Computed values

clean Si(001)-(2×1) apart from the reaction site, reaction PHC(CH3)3* → PC(CH3)3* + H* (decomposition of an adsorbed fragment; the group's H moves to a surface Si atom that is three or more bonds from its site, and its P atom bonds to a surface Si atom that is two bonds from its site) at the two atoms of one dimer (Si-PHC(CH3)3 and Si-H), 2.36 nm² simulation cell
functional: r2SCAN+rVV10
remark: not checked against measurements
reaction energy: -0.37 eV
reaction energy (to the product, at the best site found): -0.67 eV

Ta5GeB2 [I4/mcm], r2SCAN structure
functional: HSE06
ballistic conductance per area (across the (001) plane): 0.363 ×10¹⁵ S/m²
ballistic conductance per area (across the (100) plane): 0.406 ×10¹⁵ S/m²
ballistic conductance per area (across the (110) plane): 0.396 ×10¹⁵ S/m²
ballistic conductance per area (across the (101) plane): 0.395 ×10¹⁵ S/m²
ballistic conductance per area (across the (111) plane): 0.394 ×10¹⁵ S/m²